DFT results

Al2 Ba1 Li1 Pt2(01-11) slab (space group P-3m1, #164) by r²SCAN+rVV10 → specific surface energy 1.02 J/m²
K2HfI6 (space group R-3) by rev-vdW-DF2 → calculated energy band gap 2.11 eV
aluminium diboride(0001) slab (space group P6/mmm, #191) by r2SCAN meta-GGA → r2SCAN activation energy for H2 dissociation from the gas phase 0.31 eV, r2SCAN transition-state energy for H2 dissociation 0.31 eV, E_ads(dissociated H2, adjacent fragments, r2SCAN) -1.38 eV
C1 Cd2 Na1 Zr2 (space group P-3m1, #164) by r2SCAN meta-GGA → crystallographic density Dx 5.89 g cm⁻³, energy relative to competing phases 52 meV/atom, E_coh 4.12 eV per atom, D(EF) 0.61 per eV per atom
Ru1 Te1 Th1 (space group P4/nmm, #129) by r²SCAN+rVV10 → mean atomic volume 26.5 Å³/atom
Ba1 Ni1 Sn2(010) slab (space group Cmcm, #63), spin polarization neglected by r2SCAN meta-GGA → specific surface energy 0.74 J/m²
Th3Pa (space group Pm-3m), (211) surface by DFT (PBE) → specific surface energy 1.33 J/m²
Au1 Be1(211) slab (space group Pm-3m, #221) by r2SCAN meta-GGA → specific surface energy 1.10 J/m²
Co4 Ge3 Zn3(001) slab (space group I4/mmm, #139) by RPBE (remark: on (001), nearest to Ge and Zn) → DFT-RPBE energy of side-by-side CH4 dissociation products 0.87 eV
Ca2 Cl2 O2 (space group C2/m, #12) by optB86b-vdW → E_form -2.34 eV per atom
C2 Ni1 U1 (space group P4/nmm, #129) by r2SCAN meta-GGA → maximum local magnetic moment 1.01 μB, μ0M 0.47 T, spin polarization ratio at the Fermi energy (absolute value) 38 %
zinc aluminum telluride (space group Pmn21, #31) by DFT (PBEsol) → E_form -0.40 eV per atom
F6 Ni1 Zn1(01-12) slab (space group R-3, #148) by r²SCAN+rVV10 → ionisation potential from a semi-local functional 10.20 eV, semilocal EA 8.30 eV
Ba1 Na1 Pt1 Sr1(0001) slab (space group P3m1, #156) by r²SCAN+rVV10 → specific surface energy 0.24 J/m²
Br2 Cl1 Rb1 Sn1 (space group Pnma, #62) by r²SCAN+rVV10 → net spin moment 0.00 μB/atom
Al6 La1 Nd1 Th1 (space group P6mm, #183) by r2SCAN meta-GGA → crystallographic density Dx 5.13 g cm⁻³, energy relative to competing phases 23 meV/atom, D(EF) 0.48 per eV per atom